First-principles data

first saddle point along the path for aqueous-phase Si–N cleavage by OH⁻ in a Si(NHSiH3)F2–NHSiH3 cluster representing silicon nitride, 3 further explicit waters, etchant at 1 mol/L, associative path; at this point: Si-O forms and H transfer
functional: ωB97M-V/SMD//B3LYP-D4
Si-N WBO (bond to leaving group): 0.81
IAO partial charge of the central Si: 1.92 e
intrinsic atomic orbital (IAO) charge of the departing nitrogen: -1.20 e
Si-O WBO (bond being formed): 0.12

Ce-doped tetragonal Hf0.5Zr0.5O2 (P42/nmc) with 18.8% of the cation sites substituted, stress-free, one quasi-random Hf13Zr13Ce6O64 cell
functional: DFT-LDA
remark: the tetragonal cell is distorted, and is tetragonal only on average
smallest pseudocubic lattice constant: 5.106 Å
intermediate edge length of the pseudocubic cell: 5.107 Å
maximum pseudocubic lattice parameter: 5.158 Å

diamond (C), interstitial W, neutral, 1e20 defects/cm³
functional: HSE06 (partly with r²SCAN force constants) + T-matrix and Boltzmann transport
remark: the same calculation in r2SCAN missed its lab check; from a small supercell, whose images affect the defect strongly
⟨τ_ph-def⁻¹⟩ at 4 THz (IFC perturbation only): 0.42 ns⁻¹
⟨τ_ph-def⁻¹⟩ at 6 THz (IFC perturbation only): 2.1 ns⁻¹
⟨τ_ph-def⁻¹⟩ at 8 THz (IFC perturbation only): 7.1 ns⁻¹
⟨τ_ph-def⁻¹⟩ at 12 THz (IFC perturbation only): 48 ns⁻¹
⟨τ_ph-def⁻¹⟩ at 16 THz (IFC perturbation only): 210 ns⁻¹
⟨τ_ph-def⁻¹⟩ at 24 THz (IFC perturbation only): 160 ns⁻¹

gaseous Mn(MeCp)(CO), name: carbonyl(methylcyclopentadienyl)manganese
functional: ωB97X-D3(BJ)
zero-point vibrational energy (ZPVE): 3.246 eV

gaseous OsF4, name: osmium tetrafluoride
functional: ωB97X-D3(BJ)
remark: a ground state's spin is unsure
center-to-ligand Os-F separation: 1.864 Å
smallest ∠(F–Os–F): 90 degrees
maximum F-Os-F angle: 180 degrees

Si-I, substitutional B impurity complexed with a substitutional Au impurity, charge 0, spin 1, about C1 symmetry, nucleus: Au with 1 B at 2.27 Å and 3 Si at 2.47 to 2.49 Å, part of the defect, 2.27 Å from the atom with the most spin
functional: DD-PBE0 on HSE06 geometries
remark: transition-metal guests' couplings missed their lab check; the ground state is unsure; the orbital term is left out, and may be large
A_iso(¹⁹⁷Au): 13.1 MHz
axial hyperfine constant b of the ¹⁹⁷Au nucleus (where A∥ = a + 2b): -7.96 MHz

Ta2N (P-31m), interstitial Ru (Ru_i) diffusion
functional: optB86b-vdW on r²SCAN geometries
remark: not checked against measurements; a lower, disordered structure isn't counted
in-plane migration barrier, (001) plane: 0.65 eV
3D migration barrier: 1.53 eV
E_sol of Ru at the highest saddle point (μ_Ru = E_bulk): 7.18 eV

amorphous InGaO_x (In/Ga = 1/5), In atom (bonded to 6 O at 2.08 to 2.35 Å), defect-free, quenched sample 1
functional: r²SCAN with semicore states
remark: such values missed their lab check, which had only other elements; a learned potential made the glass
¹¹⁵In quadrupolar coupling constant C_Q: 190 MHz

freestanding HfO2 membrane with (001) faces and 6 cation layers, derived from the monoclinic P21/c polymorph, 2×1 cell, bare, doped with 2 Y for Hf and 1 O vacancy per 53 Å² cell, dopants in the outermost cation layer
functional: r²SCAN+rVV10
remark: not checked against measurements; the k-mesh can miss a band edge
depth of the valence band maximum below the vacuum level of the face near the dopants: 6.65 eV
ionization energy (IE) on the side opposite the dopants: 7.35 eV
EA (surface nearest the dopants): 2.64 eV
surface electron affinity on the side of the slab furthest from the dopant atoms: 3.34 eV
calculated band gap (counting any surface states): 4.01 eV

gas-phase dissociative electron attachment e⁻ + BMe2(OMe) → BMe(OMe)⁻ + CH3
functional: PBE0-D3(BJ)//ωB97X-D3(BJ)
remark: not checked against measurements
reaction threshold energy from thermochemistry at 0 K: 4.22 eV

an extra Al atom in amorphous Sc2O3, charge +1, Fermi level at mid-gap, mean over cells' lowest sites
functional: r²SCAN
remark: not checked against measurements; a learned potential made the glass; charge or spin leaves the guest in some cells; the glass settled further in some cells
dissolution energy relative to bulk Al: -1.32 eV
solution energy relative to a free aluminum atom: -4.90 eV

the gas-phase dissociation AgS → Ag + S
functional: ωB97M-V//ωB97X-D3(BJ)
remark: not checked against measurements
bond cleavage energy at 0 K: 2.41 eV

an isolated pair of neutral Al and P atoms, lowest electronic state found, relative to the separate atoms
functional: scalar-relativistic ωB97M-V
remark: not checked against measurements
interaction energy at a separation of 0.125 Å: 9980.7 eV
interaction energy at a separation of 0.15 Å: 7343.1 eV
interaction energy at a separation of 0.2 Å: 4300.9 eV
interaction energy at a separation of 0.25 Å: 2702.9 eV
interaction energy at a separation of 0.3 Å: 1806.4 eV
interaction energy at a separation of 0.35 Å: 1277.7 eV

ZrN (Fm-3m), dissolved Pt, rich limits set by the pure elements or spontaneous vacancies, ignoring other compounds
functional: PBEsol on r²SCAN geometries
remark: the same calculation in r2SCAN missed its lab check
Q (V_N mechanism, equilibrium, Zr-rich, from the most stable site): 3.52 eV
equilibrium activation energy Q for diffusion via N vacancies in the N-rich limit, measured from its lowest-energy site: 9.66 eV

perovskite (CaTiO3)_8 containing 6 substitutional Zr at Ti positions, one quasi-random cell, stress-free, space group P21, pseudocubic axes a ≤ b ≤ c
functional: r²SCAN+rVV10
remark: this method missed its lab check; the cell is polar, so this may be a frozen ferroelectric's response
soft-mode frequency ω_s in the a direction: 129 cm⁻¹
b-axis soft-mode frequency: 124 cm⁻¹
frequency of the soft mode polarized along c: 76 cm⁻¹
ratio of the soft-mode dielectric strength to the ionic permittivity along a: 0.13
fraction of the b-axis ionic permittivity due to the soft mode: 0.21
fractional soft-mode contribution to ε_ion along c: 0.12

ytterbium-doped tetragonal ZrO2 (space group P42/nmc) with Yb on 12.5% of its cation sites and compensating vacancies on 3.12% of its O sites, stress-free, one quasi-random Zr28Yb4O62 cell
functional: r²SCAN+rVV10
remark: not checked against measurements
polycrystalline bulk modulus in the Hill approximation: 190 GPa
isotropic aggregate shear modulus, (G_V + G_R)/2: 76 GPa